DFT results

Ru_Si in MoSi2(112) (tetragonal phase, Si termination, depth 4.4 Å) (optimized geometry has Ru off its nominal site) was studied in RPBE on rescaled rev-vdW-DF2 geometries (remark: the same calculation in rev-vdW-DF2 missed its lab check on pure metals), where its energy to replace one silicon atom with ruthenium using the elemental solids as reservoirs equals 2.42 eV. An O atom (bonded to 1 In, 1 Ga and 1 Zn at 1.89 to 2.12 Å) in amorphous In-Ga-Zn-O (In:Ga:Zn = 2:1:1) (sample 3, generated by quenching, no defect introduced) was studied in DFT (r2SCAN) (remark: such values missed their lab check; a learned potential made the glass), where its ¹⁷O quadrupole coupling C_Q (eQV_zz/h) equals 6.54 MHz and its quadrupolar asymmetry parameter ηQ equals 0.20. Within PBE0-D3(BJ)//ωB97X-D3(BJ), gaseous SiCl3 (name: silicon trichloride) (remark: not checked against measurements) is found to have an ionization energy without geometry relaxation of 9.20 eV, a vertical EA of 1.80 eV and a first VDE of the corresponding monoanion of 3.62 eV. The reaction SiH3(NSi2H6) → SiH3* + NSi2H6* on clean Cu(111) (0.88 nm² surface unit cell) was studied in r2SCAN+rVV10 (remark: this method missed its lab check on barriers), where its Ea from the adsorbed state equals 0.82 eV and its TS energy relative to separated reactants equals -0.50 eV.